K7O2I2Br (I4/mmm); r²SCAN+rVV10; cell volume per atom 31 Å³/atom